PBE0-D3(BJ) on r2SCAN+rVV10 geometries run on bond-switch-generated a-SiO2 of normal density, one triplet O2 molecule (remark: not checked against measurements; the glass is a bond-switching model; the search can miss sites where the gas takes an electron or reacts; in some cells a structure isn't fully relaxed) finished: solution energy at the lowest site (from the free gas, negative if bound, median over 5 cells) = -0.21 eV